First-principles data

Formula & System & Functional & Remark & Log10 of the rate constant in cm³ molecule⁻¹ s⁻¹ (100 °C, high-pressure limit) & Log10 of the rate constant in cm³ molecule⁻¹ s⁻¹ (200 °C, high-pressure limit) & Log10 of the rate constant in cm³ molecule⁻¹ s⁻¹ (300 °C, high-pressure limit) & Log10 of the rate constant in cm³ molecule⁻¹ s⁻¹ (400 °C, high-pressure limit) \\
\hline
gas-phase ligand exchange between WO$_2$Cl$_2$ and SiH$_2$I$_2$ to form WO$_2$ClI and SiH$_2$ClI & - & transition-state theory with Eckart tunneling on CCSD(T)//ωB97X-D3(BJ) & not checked against measurements; its basis overbinds saddles with such heavy atoms, so the barrier is probably too low & -28.0 & -25.4 & -23.6 & -22.4 \\
gas-phase protolysis Mo((CH3)3CN)2Cl2 + CH3OH → Mo((CH3)3CN)2(CH3O)Cl + HCl & - & transition-state theory with Eckart tunneling on ωB97M-V//ωB97X-D3(BJ) & this method missed its lab check on rates & -19.3 & -18.3 & -17.7 & -17.2 \\
gas-phase reaction Hf(MeCp)2(CH3)2 + SiF(OH)(OSiH3)2 → Hf(OSiF(OSiH3)2)(MeCp)(CH3)2 + MeCpH & second reactant: a molecular model of a silanol beside a fluoride; surface modeled: silica; MeCpH: 1-methylcyclopentadiene & transition-state theory with Eckart tunneling on PW6B95-D3(BJ)//ωB97X-D3(BJ) & not checked against measurements; part of the path wasn't followed, so the barrier may be higher & -24.8 & -23.4 & -22.4 & -21.7 \\
the gas-phase protolysis Ta(CH3)3Cl2 + CH3C(O)OH → Ta(CH3C(O)O)(CH3)3Cl + HCl & - & transition-state theory with Eckart tunneling on r2SCAN-D4//ωB97X-D3(BJ) & the same calculation in ωB97M-V missed its lab check on rates & -14.1 & -14.3 & -14.5 & -14.5 \\
gas-phase protolysis Pt(CH3)(cod)I + HI → Pt(cod)I2 + CH4 & cod: 1,5-cyclooctadiene & transition-state theory with Eckart tunneling on ωB97M-V//ωB97X-D3(BJ) & this method missed its lab check on rates & -22.8 & -21.0 & -19.9 & -19.0 \\
gas-phase conversion of Sn(CH$_3$)F$_3$ to SnF$_4$ via protonolysis by HF with release of CH$_4$ & - & transition-state theory with Eckart tunneling on PW6B95-D3(BJ)//ωB97X-D3(BJ) & the same calculation in ωB97M-V missed its lab check on rates & -30.5 & -26.9 & -24.6 & -22.8 \\
the gas-phase protolysis TaBr3I2 + HI → TaBr2I3 + HBr & - & transition-state theory with Eckart tunneling on PW6B95-D3(BJ)//ωB97X-D3(BJ) & the same calculation in ωB97M-V missed its lab check on rates & -16.3 & -15.8 & -15.4 & -15.1 \\
gas-phase protolysis Ru(MeCp)2 + N2H4 → Ru(NH2NH)(MeCp) + MeCpH & MeCpH: 1-methylcyclopentadiene & transition-state theory with Eckart tunneling on PBE0-D3(BJ)//ωB97X-D3(BJ) & the same calculation in ωB97M-V missed its lab check on rates; part of the path wasn't followed, so the barrier may be higher & -40.6 & -35.0 & -31.4 & -28.9 \\